Simulation summary

Compound, Symmetry, Case, Method, Distance between the Ti-N neighbours that the load stretches most (at 0% tensile strain) [Å], Distance between the Ti-N neighbours that the load stretches most (at 1% tensile strain) [Å], Distance between the Ti-N neighbours that the load stretches most (at 2.5% tensile strain) [Å], Distance between the Ti-N neighbours that the load stretches most (at 5% tensile strain) [Å], Distance between the Ti-N neighbours that the load stretches most (at 7.5% tensile strain) [Å], Distance between the Ti-N neighbours that the load stretches most (at 10% tensile strain) [Å]
TiN, Fm-3m, "ordered alloy with Nb substituting for 1 of 8 Ti atoms, neutral Ti7NbN8 cell of symmetry Fm-3m, in tension along [100], other stresses relaxed", r²SCAN, 2.092, 2.115, 2.151, 2.212, 2.273, 2.336